{"formula": "(11-20) NiLaSb surface", "sg": "P63/mmc", "case": "8.7 Å film", "xc": "WC", "remark": "doubtful: it includes the strain energy of another functional's geometry", "surface energy [J/m²]": 1.3}
{"formula": "(100) Sn7Au2Ni4 surface", "sg": "C2/m", "case": "6.6 Å film", "xc": "r2SCAN+rVV10", "surface energy [J/m²]": 1.2}
{"formula": "(010) W3NbTa2 surface", "sg": "Cmmm", "case": "6.8 Å film", "xc": "DFT-HSE06", "remark": "doubtful: it includes the strain energy of another functional's geometry", "surface energy [J/m²]": 3.2}
{"formula": "(100) Zn3Cd2S4Se surface", "sg": "I-4m2", "case": "5.9 Å film", "xc": "MACE-MPA-0 (machine-learned potential)", "surface energy [J/m²]": 0.4}
{"formula": "Ti3FeN", "sg": "Cmcm", "case": "(110) surface, 8.6 Å film", "xc": "DFT-HSE06", "remark": "doubtful: it includes the strain energy of another functional's geometry", "surface energy [J/m²]": 2.6}
{"formula": "(010) AlGa2B2As5 surface", "sg": "Cm", "case": "5.6 Å film", "xc": "DFT-PBEsol", "surface energy [J/m²]": 0.8}
{"formula": "HgGaSbTe", "sg": "R3m", "case": "(11-20) surface, 8.9 Å film", "xc": "DFT-PBEsol", "surface energy [J/m²]": 0.3}
{"formula": "(0001) AuPt2Te3 surface", "sg": "P-3m1", "case": "15.3 Å film", "xc": "DFT-PBEsol", "surface energy [J/m²]": 0.4}
{"formula": "(11-20) Ga2Cu4ZrSc surface", "sg": "P-6m2", "case": "10.4 Å film", "xc": "BEEF-vdW", "remark": "doubtful: it includes the strain energy of another functional's geometry", "surface energy [J/m²]": 1.6}
{"formula": "MoIr3Al2", "sg": "P4/mmm", "case": "(110) surface, 4.1 Å film", "xc": "r2SCAN+SOC", "surface energy [J/m²]": 2.7}
{"formula": "(001) Mn3P surface", "sg": "Cmcm", "case": "5.2 Å film", "xc": "DFT-HSE06", "remark": "not the ground state; doubtful: it includes the strain energy of another functional's geometry", "surface energy [J/m²]": 0.5}
{"formula": "(100) UBC surface", "sg": "Cmcm", "case": "7.2 Å film", "xc": "MACE-MPA-0 (machine-learned potential)", "surface energy [J/m²]": 2.5}
{"formula": "(11-20) Al2Cu4Ti3 surface", "sg": "P-3m1", "case": "8.5 Å film", "xc": "DFT-r2SCAN", "surface energy [J/m²]": 1.8}
{"formula": "(100) Au6Pd2Hf surface", "sg": "C2/m", "case": "11.7 Å film", "xc": "TM", "remark": "doubtful: it includes the strain energy of another functional's geometry", "surface energy [J/m²]": 1.5}
{"formula": "(110) SnCo2Zr2 surface", "sg": "Cmmm", "case": "3.7 Å film", "xc": "DFT (LDA)", "surface energy [J/m²]": 2.1}
{"formula": "(110) Zn2ScLa surface", "sg": "P4/mmm", "case": "7.3 Å film", "xc": "DFT-HSE06", "remark": "doubtful: it includes the strain energy of another functional's geometry", "surface energy [J/m²]": 1.0}
{"formula": "LaScO3", "sg": "P21/m", "case": "(001) surface, 12.8 Å film", "xc": "DFT-r2SCAN", "surface energy [J/m²]": 0.7}
{"formula": "(0001) Al3Ir surface", "sg": "P63/mmc", "case": "7.7 Å film", "xc": "rMS-RPBEl", "surface energy [J/m²]": 1.6}
{"formula": "(100) AuPd5 surface", "sg": "C2/m", "case": "9.0 Å film", "xc": "HSE12", "remark": "doubtful: it includes the strain energy of another functional's geometry", "surface energy [J/m²]": 1.2}
{"formula": "Co2AgAl", "sg": "P3m1", "case": "(11-20) surface, 4.0 Å film", "xc": "r2SCAN+rVV10", "remark": "doubtful: it includes the strain energy of another functional's geometry", "surface energy [J/m²]": 1.8}
{"formula": "(010) GaInAs2 surface", "sg": "Pmc21", "case": "21.6 Å film", "xc": "MACE-MPA-0 (machine-learned potential)", "surface energy [J/m²]": 0.5}
{"formula": "(001) Cu2Co surface", "sg": "P2/m", "case": "18.5 Å film", "xc": "optB88-vdW", "remark": "doubtful: it includes the strain energy of another functional's geometry", "surface energy [J/m²]": 2.2}
{"formula": "(110) FeHf4Si surface", "sg": "P4/mcc", "case": "9.0 Å film", "xc": "r2SCAN+rVV10", "surface energy [J/m²]": 2.2}
{"formula": "(100) YHOSe surface", "sg": "P21/m", "case": "10.3 Å film", "xc": "DFT-PBEsol", "surface energy [J/m²]": 0.5}
{"formula": "(10-11) Co6Ru surface", "sg": "R-3", "case": "4.1 Å film", "xc": "DFT-PBEsol", "surface energy [J/m²]": 3.0}
{"formula": "(110) InCuAgSc surface", "sg": "F-43m", "case": "6.9 Å film", "xc": "HSE12", "remark": "doubtful: it includes the strain energy of another functional's geometry", "surface energy [J/m²]": 1.3}
{"formula": "(100) Cd3Mg2Se2Te3 surface", "sg": "Imm2", "case": "8.9 Å film", "xc": "r2SCAN+rVV10", "remark": "doubtful: it includes the strain energy of another functional's geometry", "surface energy [J/m²]": 0.4}
{"formula": "(100) Rh2CaGe2 surface", "sg": "I4/mmm", "case": "6.2 Å film", "xc": "r2SCAN+rVV10", "surface energy [J/m²]": 1.8}
{"formula": "(110) InAgLaSr surface", "sg": "F-43m", "case": "11.0 Å film", "xc": "r2SCAN+SOC", "remark": "doubtful: it includes the strain energy of another functional's geometry", "surface energy [J/m²]": 0.7}
{"formula": "(110) IrRuMgGe surface", "sg": "F-43m", "case": "8.5 Å film", "xc": "DFT (LDA)", "remark": "doubtful: it includes the strain energy of another functional's geometry", "surface energy [J/m²]": 2.0}
{"formula": "(100) YLaMg surface", "sg": "I4mm", "case": "9.4 Å film", "xc": "PET-MAD-S 1.6 (machine-learned potential)", "surface energy [J/m²]": 0.9}
{"formula": "(10-10) RhRu5 surface", "sg": "R32", "case": "8.1 Å film", "xc": "PET-OMat-S (machine-learned potential)", "surface energy [J/m²]": 3.1}